DFT results

[DFT (PBEsol)] RhCo2 (P-3m1): electronic density of states near the Fermi level (within about 0.2 eV) = 1.289 states/eV per atom, avg. Fermi velocity vF = 3.120 10⁵ m/s, spin polarization ratio near the Fermi energy = -27.38 %, largest atomic spin magnetic moment = 1.745 μB, Drude plasma energy ħω_p averaged over directions = 6.735 eV, basal-plane Drude plasma energy ħω_p = 7.097 eV
[DFT (PBEsol)] TiTe₂, nanosheet: electronic density of states near the Fermi level (within about 0.2 eV) = 0.497 states/eV per atom, average in-plane Young's modulus Y2D = 42.03 N/m